Computed values

Y2ScC (C2/c) was studied in r2SCAN, where its Y–neighbour distance averaged over the 2 closest atoms equals 2.478 angstrom and its Sc–neighbour distance averaged over the 2 closest atoms equals 2.300 angstrom.